r2SCAN with HSE06 band edges run on ScAl7N8 (space group Cm), W on Sc's site, an ordered alloy (remark: spin-orbit coupling matters here, and is left out; less sure for a partly filled d or f shell; an unsure finite-size correction; the host's gap may be too narrow) finished: (2+/3+) triple donor level above the valence band = 2.03 eV, (2+/3+) triple donor level below the conduction band = 3.31 eV